When Mo(CO)6 adsorbed on the (110) facet of tetragonal-phase MoSi2 terminated by molybdenum and silicon is calculated with rev-vdW-DF2, the shortest bond from adsorbate C to surface Mo is 2.33 Å, the shortest bond from adsorbate O to surface Mo is 2.27 Å, the longest Mo-C bond length within the adsorbate is 2.12 Å and the longest C-O bond length within the adsorbate is 1.21 Å.
We ran rev-vdW-DF2 on CO on the (110) surface of molybdenum precovered with 11.6 carbon atoms per nm² (cell cross-section 1.12 nm^2) (remark: the surface itself rearranges; the layer rearranges into a lower form than its reference; the search may have missed a lower arrangement of the layer; may include a further rebuilding of the surface) and found that its shortest bond from adsorbate C to surface Mo is 2.01 Å and its C-O bond length within the adsorbate is 1.17 Å.